Crystal	Space group	System	Method	Calculated energy gap [eV]
In2AlP3	P3m1	+2% equibiaxial strain in (11-20), other strain components zero	GLLB-SC	1.7